{"formula": "orthorhombic SrUO4", "case": "(010) facet", "xc": "r2SCAN", "surface energy σ [J/m²]": 0.93}
{"formula": "CaY7Ge8Te24", "sg": "R3, no. 146", "xc": "r2SCAN+rVV10", "magnetic moment per atom [μB per atom]": 0.00}
{"formula": "silver magnesium iodide Ag2MgI4", "sg": "I-4, no. 82", "case": "ion: Mn2+", "xc": "r2SCAN+U, scaled to measurement", "Eem(Mn²⁺) from r²SCAN+U [eV]": 2.27}
{"formula": "K2ZrO2(O2)", "sg": "Pbcn, no. 60", "xc": "an optimally tuned hybrid (PBE-based, with a spin-orbit correction)", "theoretical direct–fundamental bandgap difference (optimally tuned hybrid functional) [eV]": 0.00}
{"formula": "Ga3AlTa2Sb2O16", "sg": "P1", "xc": "r2SCAN", "crystallographic density Dx [g/cc]": 7.09, "decomposition energy ΔEd (compound minus competing phases) [meV/atom]": 20, "cohesion energy [eV/atom]": 5.59}
{"formula": "Mg16Hf16PN31", "sg": "Fmm2, no. 42", "xc": "r2SCANh", "magnetic moment per atom [μB per atom]": 0.00}
{"formula": "CaNi35Zn44", "sg": "P-1", "xc": "r2SCAN", "shear modulus [GPa]": 51, "Young's modulus [GPa]": 135}
{"formula": "ordered BaHf0.5Zr0.5O3", "sg": "Fm-3m, no. 225", "xc": "HSE06", "theoretical band gap Eg [eV]": 4.93}
{"formula": "copper magnesium hafnium telluride Cu2MgHfTe4", "sg": "P-42m, no. 111", "xc": "r2SCAN+rVV10", "shear modulus [GPa]": 17, "Young's modulus [GPa]": 43}
{"formula": "intermetallic TiWMn2", "sg": "Fm-3m, no. 225", "case": "compare: elements", "xc": "RPBE", "RPBE equilibrium volume [A^3/atom]": 13.48, "RPBE enthalpy of formation ΔHf at 0 K [eV/atom]": -0.216}
{"formula": "Li2ZnSiTe2Se2", "sg": "Pc, no. 7", "xc": "r2SCAN+rVV10", "average volume per atom [A^3/atom]": 25.3}
{"formula": "titanium silicide Ti5Si4", "sg": "Pnma, no. 62", "xc": "r2SCAN", "theoretical band gap Eg [eV]": 0.00}